Within HSE06 on r2SCAN+rVV10 geometries, polar orthorhombic (Pca21) Hf0.5Zr0.5O2 with Y on 6.25% of the cation sites and Ta on 6.25% of the cation sites ((001) film at -2% biaxial strain, one quasi-random Hf14Zr14Y2Ta2O64 cell, uniform polarization reversal through the tetragonal structure) (remark: not checked against measurements) is found to have a polarization reversal barrier of 49.5 meV per formula unit.
wurtzite AlN doped with Y (8.33% of all cation sites), with the dopants filling adjacent c-planes in sequence (zero stress, Al44Y4N48 supercell, lowest-energy unconstrained polarization switching path found for 48 formula units) was studied in DFT (LDA) (remark: not checked against measurements), where its polarization reversal barrier equals 83.2 meV per formula unit.
Within DFT (PBEsol), ZrO2 in space group Pca2₁ (No. 29) ((101) film, -3% biaxial strain, homogeneous switching with exchange of the polar and spacer layers) (remark: not checked against measurements) is found to have a polarization reversal barrier of 26.6 meV per formula unit and a P_s along c (ΔP/2) of 61.2 μC/cm2.
polar orthorhombic (Pca21) ZrO2 with Al on 3.12% of the cation sites and V on 3.12% of the cation sites (0 GPa, one Zr30AlVO64 quasirandom supercell, spatially uniform +P to −P switching, cross-plane oxygen motion through Pbcm) was studied in DFT (PBEsol) (remark: not checked against measurements), where its polarization reversal barrier equals 127.4 meV per formula unit, its reaction energy of polarization switching, E_final − E_initial, without dopant rearrangement equals -2.3 meV per formula unit and its P_s along c (ΔP/2) equals 73.9 μC/cm2.
Within DFT (r2SCAN), Cr-substituted polar orthorhombic HfO2 with Cr on 12.5% of cation sites and 3.12% of the O sites vacant to compensate it (0 GPa, one Hf28Cr4O62 quasirandom supercell, spatially uniform +P to −P switching, cross-plane oxygen motion through Pbcm) (remark: not checked against measurements; includes an atom's hop to another site) is found to have a polarization reversal barrier of 172.8 meV per formula unit, a reaction energy of polarization switching, E_final − E_initial, without dopant rearrangement of 21.7 meV per formula unit and a P_s along c (ΔP/2) of 75.7 μC/cm2.
Within HSE06 on r2SCAN+rVV10 geometries, Be-substituted polar orthorhombic Hf0.5Zr0.5O2 with Be on 3.12% of cation sites and 1.56% of the O sites vacant to compensate it ((111) thin film, in-plane biaxial strain +2%, one Zr16Hf15BeO63 quasirandom supercell, homogeneous ferroelectric switching along the Pbcm path in which O²⁻ penetrates the cation planes) (remark: not checked against measurements) is found to have a polarization reversal barrier of 184.7 meV per formula unit.
Within HSE06 on r2SCAN+rVV10 geometries, polar orthorhombic (Pca21) HfO2 with Sc on 3.12% of the cation sites and P on 3.12% of the cation sites (0 GPa, one Hf30ScPO64 quasirandom supercell, spatially uniform +P to −P switching, cross-plane oxygen motion through Pbcm) (remark: not checked against measurements) is found to have a polarization reversal barrier of 199.2 meV per formula unit.
wz-GaN:Sr,Ti with 4.17% Sr and 4.17% Ti as percentages of all cation sites (no applied stress, one quasirandom Ga44Sr2Ti2N48 supercell, single-domain homogeneous reversal by way of the h-BN-type structure) was studied in r2SCAN+rVV10 (remark: not checked against measurements), where its polarization reversal barrier equals 440.8 meV per formula unit, its reaction energy of polarization switching, E_final − E_initial, without dopant rearrangement equals 4.1 meV per formula unit and its P_s along c (ΔP/2) equals 130.8 μC/cm2.
Within HSE06 on r2SCAN+rVV10 geometries, Ca-substituted polar orthorhombic Hf0.25Zr0.75O2 with Ca on 3.12% of cation sites and 1.56% of the O sites vacant to compensate it (stress-free, single Zr24Hf7CaO63 special quasirandom structure, lowest-barrier path found without constraints for polarization reversal in 32 formula units) (remark: not checked against measurements) is found to have a polarization reversal barrier of 33.2 meV per formula unit.
wz-GaN:Zn,Hf with 16.7% Zn and 16.7% Hf as percentages of all cation sites (film orientation (0001), biaxial strain +2%, one Ga32Zn8Hf8N48 SQS, switching path: uniform, via layered hexagonal) was studied in r2SCAN+rVV10 (remark: not checked against measurements), where its polarization reversal barrier equals 284.7 meV per formula unit, its reaction energy of polarization switching, E_final − E_initial, without dopant rearrangement equals -3.3 meV per formula unit and its P_s along c (ΔP/2) equals 113.6 μC/cm2.
Within r2SCAN+rVV10, polar orthorhombic (Pca21) HfO2 with Sr on 3.12% of the cation sites and Nb on 6.25% of the cation sites (0 GPa, one Hf29Nb2SrO64 quasirandom supercell, spatially uniform +P to −P switching, cross-plane oxygen motion through Pbcm) (remark: not checked against measurements) is found to have a polarization reversal barrier of 153.7 meV per formula unit, a reaction energy of polarization switching, E_final − E_initial, without dopant rearrangement of -1.0 meV per formula unit and a P_s along c (ΔP/2) of 67.4 μC/cm2.
oxygen-deficient ferroelectric o-phase ZrO2 (Pca2_1), uncompensated, O-site vacancy fraction 1.56% (film normal (111), 0% biaxial strain, Zr32O63 supercell, collective polarization reversal by polar-spacer layer role swap) was studied in HSE06 on r2SCAN+rVV10 geometries (remark: not checked against measurements), where its polarization reversal barrier equals 39.7 meV per formula unit.
Within r2SCAN+rVV10, wurtzite GaN with In on 8.33% of the cation sites ((0001) film at +2% biaxial strain, one quasi-random Ga44In4N48 cell, uniform polarization reversal through the layered hexagonal structure) (remark: not checked against measurements) is found to have a polarization reversal barrier of 470.7 meV per formula unit, a reaction energy of polarization switching, E_final − E_initial, without dopant rearrangement of 0.0 meV per formula unit and a P_s along c (ΔP/2) of 123.9 μC/cm2.
wurtzite AlN doped with Hf (6.25% of cation sites), charge-compensated by cation vacancies (2.08% of cation sites) (film orientation (0001), biaxial strain -3%, one Al44Hf3N48 SQS, switching path: uniform, via layered hexagonal) was studied in DFT (PBEsol) (remark: not checked against measurements), where its polarization reversal barrier equals 541.6 meV per formula unit, its reaction energy of polarization switching, E_final − E_initial, without dopant rearrangement equals 3.4 meV per formula unit and its P_s along c (ΔP/2) equals 142.3 μC/cm2.
Within DFT (r2SCAN), wurtzite Al0.67Sc0.33N in which Hf replaces 2.08% of the cations and C replaces 2.08% of the anions (no applied stress, one quasirandom Al31Sc16HfCN47 supercell, single-domain homogeneous reversal by way of the h-BN-type structure) (remark: not checked against measurements) is found to have a polarization reversal barrier of 88.7 meV per formula unit, a reaction energy of polarization switching, E_final − E_initial, without dopant rearrangement of 8.4 meV per formula unit and a P_s along c (ΔP/2) of 106.2 μC/cm2.
Within r2SCAN+rVV10, Sc-substituted polar orthorhombic HfO2 with Sc on 6.25% of cation sites and 1.56% of the O sites vacant to compensate it ((111) layer, -3% biaxial strain, one quasi-random Hf30Sc2O63 structure, lowest polarization-inversion path found with no constraint on the path, 32 formula units) (remark: not checked against measurements; the path passes a structure below both polar states) is found to have a polarization reversal barrier of 24.0 meV per formula unit.
Within DFT (r2SCAN), polar orthorhombic (Pca21) HfO2 with In on 6.25% of the cation sites and compensating vacancies on 1.56% of the O sites ((111) film at +2% biaxial strain, one quasi-random Hf30In2O63 cell, uniform polarization reversal with the polar and spacer layers swapping roles) (remark: not checked against measurements; another path to the same state is lower) is found to have a polarization reversal barrier of 45.2 meV per formula unit.
Within HSE06 on r2SCAN+rVV10 geometries, polar orthorhombic (Pca21) HfO2 with Al on 6.25% of the cation sites and V on 6.25% of the cation sites (0 GPa, one Hf28Al2V2O64 quasirandom supercell, spatially uniform +P to −P switching, cross-plane oxygen motion through Pbcm) (remark: not checked against measurements) is found to have a polarization reversal barrier of 171.6 meV per formula unit.
Within HSE06 on r2SCAN+rVV10 geometries, wz-AlN:Zn,Sn with 8.33% Zn and 8.33% Sn as percentages of all cation sites (stress-free, single Al40Zn4Sn4N48 special quasirandom structure, lowest-barrier path found without constraints for polarization reversal in 48 formula units) (remark: not checked against measurements) is found to have a polarization reversal barrier of 89.6 meV per formula unit.
Within r2SCAN+rVV10, polar orthorhombic (Pca21) HfO2 with Ba on 6.25% of the cation sites and Ta on 12.5% of the cation sites (0 GPa, one Hf26Ta4Ba2O64 quasirandom supercell, spatially uniform +P to −P switching, cross-plane oxygen motion through Pbcm) (remark: not checked against measurements) is found to have a polarization reversal barrier of 101.7 meV per formula unit, a reaction energy of polarization switching, E_final − E_initial, without dopant rearrangement of 2.2 meV per formula unit and a P_s along c (ΔP/2) of 64.6 μC/cm2.
polar orthorhombic (Pca21) ZrO2 with Sc on 6.25% of the cation sites and Mo on 3.12% of the cation sites (stress-free, single Zr29Sc2MoO64 special quasirandom structure, lowest-barrier path found without constraints for polarization reversal in 32 formula units) was studied in HSE06 on r2SCAN+rVV10 geometries (remark: not checked against measurements), where its polarization reversal barrier equals 23.9 meV per formula unit.
Within DFT (PBEsol), polar orthorhombic (Pca21) Hf0.5Zr0.5O2 with uncompensated vacancies on 1.56% of the O sites ((111) film at -2% biaxial strain, one quasi-random Hf16Zr16O63 cell, uniform polarization reversal with oxygen crossing the cation planes, through Pbcm) (remark: not checked against measurements) is found to have a polarization reversal barrier of 124.1 meV per formula unit, a reaction energy of polarization switching, E_final − E_initial, without dopant rearrangement of 2.8 meV per formula unit and a P_s along c (ΔP/2) of 64.1 μC/cm2.
Within DFT (r2SCAN), wz-AlN:Ga,Y with 16.7% Ga and 16.7% Y as percentages of all cation sites (no applied stress, one quasirandom Al32Ga8Y8N48 supercell, single-domain homogeneous reversal by way of the h-BN-type structure) (remark: not checked against measurements) is found to have a polarization reversal barrier of 270.3 meV per formula unit and a reaction energy of polarization switching, E_final − E_initial, without dopant rearrangement of 1.6 meV per formula unit.
oxygen-deficient ferroelectric o-phase ZrO2 (Pca2_1), uncompensated, O-site vacancy fraction 3.12% ((001) film strained +2% biaxially, Zr32O62 model cell, O migrating across the cation planes during uniform switching via Pbcm) was studied in r2SCAN+rVV10 (remark: not checked against measurements), where its polarization reversal barrier equals 106.6 meV per formula unit, its reaction energy of polarization switching, E_final − E_initial, without dopant rearrangement equals 2.0 meV per formula unit and its P_s along c (ΔP/2) equals 66.7 μC/cm2.